r2SCAN+U gives La2CrO5 in Pnma a DOS effective mass m$_d$* of the conduction band of 16 mₑ, a CB effective density of states at room temperature of 1.6e+21 cm⁻³, an energy of the next same-spin conduction band above the lowest conduction band of 0.00 eV, an effective mass (holes) of 2.7 mₑ, a density of states effective mass of holes of 14 mₑ and a N$_V$ (300 K) of 1.3e+21 cm⁻³. r2SCAN predicts that orthorhombic RbBeScS$_3$ (rubidium beryllium scandium sulfide) in Cmcm, no. 63 has a DOS effective mass m$_d$* of the conduction band of 1.7 mₑ, a CB effective density of states at room temperature of 5.5e+19 cm⁻³, an energy of the next conduction band above the lowest one of 0.16 eV, an effective mass (holes) of 0.72 mₑ, a density of states effective mass of holes of 1.5 mₑ and a N$_V$ (300 K) of 4.5e+19 cm⁻³. r2SCAN predicts that Sc2NpPuO8 in Cmmm has a DOS effective mass m$_d$* of the conduction band of 7.9 mₑ, a CB effective density of states at room temperature of 5.5e+20 cm⁻³, an energy of the next same-spin conduction band above the lowest conduction band of 0.08 eV, a spin splitting between the conduction band edges of 0.33 eV, an effective mass (holes) of 5.2 mₑ and a density of states effective mass of holes of 7.0 mₑ. r2SCAN+rVV10 gives Cs2Na2NpS4 in C2/m a DOS effective mass m$_d$* of the conduction band of 7.6 mₑ, a CB effective density of states at room temperature of 5.2e+20 cm⁻³, an energy of the next same-spin conduction band above the lowest conduction band of 0.02 eV, an effective mass (holes) of 4.9 mₑ, a density of states effective mass of holes of 5.0 mₑ and a N$_V$ (300 K) of 2.8e+20 cm⁻³. r2SCAN+rVV10 predicts that orthorhombic CaMgSe$_2$ (calcium magnesium selenide) in Cmcm, no. 63 has a DOS effective mass m$_d$* of the conduction band of 0.69 mₑ, a CB effective density of states at room temperature of 1.4e+19 cm⁻³, an energy of the next conduction band above the lowest one of 0.01 eV, an effective mass (holes) of 0.63 mₑ, a density of states effective mass of holes of 0.82 mₑ and a N$_V$ (300 K) of 1.9e+19 cm⁻³. r2SCAN gives ErCuW2O8 in P2/c a DOS effective mass m$_d$* of the conduction band of 4.6 mₑ, a CB effective density of states at room temperature of 2.4e+20 cm⁻³, an energy of the next conduction band above the lowest one of 0.00 eV, an effective mass (holes) of 3.1 mₑ, a density of states effective mass of holes of 3.2 mₑ and a N$_V$ (300 K) of 1.4e+20 cm⁻³. r2SCAN gives tetragonal FrAgF$_3$ (francium silver fluoride) in I4/mcm, no. 140 a DOS effective mass m$_d$* of the conduction band of 4.0 mₑ, a CB effective density of states at room temperature of 2e+20 cm⁻³, an energy of the next same-spin conduction band above the lowest conduction band of 0.01 eV, an effective mass (holes) of 1.4 mₑ, a density of states effective mass of holes of 1.9 mₑ and a N$_V$ (300 K) of 6.7e+19 cm⁻³. r2SCAN predicts that monoclinic CsGdMo$_2$O$_8$ (cesium gadolinium molybdenum oxide) in P2/c, no. 13 has a DOS effective mass m$_d$* of the conduction band of 3.7 mₑ, a CB effective density of states at room temperature of 1.8e+20 cm⁻³, an energy of the next same-spin conduction band above the lowest conduction band of 0.09 eV, an effective mass (holes) of 4.0 mₑ, a density of states effective mass of holes of 6.2 mₑ and a N$_V$ (300 K) of 3.9e+20 cm⁻³. r2SCAN+rVV10 gives monoclinic Ba$_4$GeI$_4$ in C2/m, no. 12 a DOS effective mass m$_d$* of the conduction band of 0.59 mₑ, a CB effective density of states at room temperature of 1.1e+19 cm⁻³, an energy of the next conduction band above the lowest one of 0.68 eV, an effective mass (holes) of 2.0 mₑ, a density of states effective mass of holes of 4.6 mₑ and a N$_V$ (300 K) of 2.5e+20 cm⁻³. r2SCAN predicts that InAgLi2Cl6 in R3 has a DOS effective mass m$_d$* of the conduction band of 0.55 mₑ, a CB effective density of states at room temperature of 1e+19 cm⁻³, an energy of the next conduction band above the lowest one of 2.68 eV, an effective mass (holes) of 6.2 mₑ, a density of states effective mass of holes of 6.9 mₑ and a N$_V$ (300 K) of 4.6e+20 cm⁻³. r2SCAN+rVV10 predicts that orthorhombic C$_{12}$H$_{12}$N$_4$NiO$_4$ in Fddd, no. 70 has a DOS effective mass m$_d$* of the conduction band of 6.4 mₑ, a CB effective density of states at room temperature of 4.1e+20 cm⁻³, an energy of the next same-spin conduction band above the lowest conduction band of 0.00 eV, a density of states effective mass of holes of 13 mₑ, a N$_V$ (300 K) of 1.2e+21 cm⁻³ and a spacing between the uppermost valence band and the next one of like spin of 0.01 eV. r2SCAN predicts that Sr4HfN4 in P-1 has a DOS effective mass m$_d$* of the conduction band of 0.39 mₑ, a CB effective density of states at room temperature of 6e+18 cm⁻³, an energy of the next conduction band above the lowest one of 0.78 eV, an effective mass (holes) of 2.0 mₑ, a density of states effective mass of holes of 2.8 mₑ and a N$_V$ (300 K) of 1.2e+20 cm⁻³. r2SCAN gives orthorhombic Li$_3$AlSb$_2$ (lithium aluminum antimonide) in Ibam, no. 72 a DOS effective mass m$_d$* of the conduction band of 0.37 mₑ, a CB effective density of states at room temperature of 5.6e+18 cm⁻³, an energy of the next conduction band above the lowest one of 0.86 eV, an effective mass (holes) of 0.41 mₑ, a density of states effective mass of holes of 0.51 mₑ and a N$_V$ (300 K) of 9.1e+18 cm⁻³. r2SCAN+rVV10 gives C24H30N8O6S2 in P-1 a DOS effective mass m$_d$* of the conduction band of 7.0 mₑ, a CB effective density of states at room temperature of 4.7e+20 cm⁻³, an energy of the next conduction band above the lowest one of 1.23 eV, an effective mass (holes) of 21 mₑ, a density of states effective mass of holes of 10 mₑ and a N$_V$ (300 K) of 8.1e+20 cm⁻³. r2SCAN+U gives Na2AgNiF6 in P21/c a DOS effective mass m$_d$* of the conduction band of 3.7 mₑ, a CB effective density of states at room temperature of 1.8e+20 cm⁻³, an energy of the next same-spin conduction band above the lowest conduction band of 0.00 eV, a spin splitting between the conduction band edges of 3.69 eV, an effective mass (holes) of 1.8 mₑ and a density of states effective mass of holes of 1.5 mₑ. r2SCAN+rVV10 gives Li4Tb3ErTe8 in R-3m a DOS effective mass m$_d$* of the conduction band of 0.89 mₑ, a CB effective density of states at room temperature of 2.1e+19 cm⁻³, an energy of the next conduction band above the lowest one of 0.01 eV, an effective mass (holes) of 0.57 mₑ, a density of states effective mass of holes of 1.6 mₑ and a N$_V$ (300 K) of 5.1e+19 cm⁻³.